[LAK] monoclinic ordered Sn₀.₅Si₀.₅PbO₄ (space group P2, monoclinic) (remark: doubtful: it includes the strain energy of another functional's geometry): formation enthalpy = -1.67 eV atom⁻¹
[PBEsol] VGe2 (space group P6222): formation enthalpy = -0.28 eV atom⁻¹
[PBE+D3(BJ)] SbNbO4 (space group Pmn21): formation enthalpy = -2.08 eV atom⁻¹
[MACE-MPA-0 (machine-learned potential)] MgCdCuO3 (space group Cm): formation enthalpy = -1.44 eV atom⁻¹